First-principles data

Q: What does r2SCAN + one-dimensional multiphonon theory with HSE06 coupling give for the $\mathrm{Li_{i}}$–$\mathrm{Mg_{Si}}$ center in α-quartz silicon(IV) oxide (P3$_2$21, trigonal) (net spin 2 μB at charge +1 and 1 μB at charge 0) (remark: the spin is unsure; such values missed their lab check badly, and real capture can be far faster)?
A: The direct non-radiative multiphonon capture cross-section for holes at 300 K, defect initially in charge state 0 is 2.9e-15 cm².

Q: What does DD-r2SCAN + one-dimensional multiphonon theory with HSE06 coupling give for the $\mathrm{H_{i}}$–$\mathrm{N_{As}}$ center in ZB gallium monoarsenide (net spin 0 μB at charge +1 and 1 μB at charge 0) (remark: from an extrapolated curve; such values missed their lab check badly, and real capture can be far faster)?
A: The electron trapping cross-section at 300 K, direct multiphonon mechanism, trap charge +1 before capture is 5.1e-13 cm² and the direct non-radiative multiphonon capture cross-section for holes at 300 K, defect initially in charge state 0 is 1.5e-17 cm².